Calculated properties

[GGA-PBEsol] zinc-blende ZnSe [F-43m], interstitial H, charge +1 (remark: its small supercell probably lowers the symmetry): minimum hydrogen–selenium separation r_min = 1.50 Å, minimum hydrogen–zinc separation r_min = 2.03 Å, d(H–Zn) for the 2nd–4th nearest Zn atoms = 3.16 Å, d(H–Se) for the 2nd–4th nearest Se atoms = 3.21 Å